DFT results

When monoclinic AlNbO4 (element: O) is calculated with r²SCAN-L, the mean shielding of ¹⁷O is -65 ppm and the spread of ¹⁷O's shielding between its sites is 360 ppm.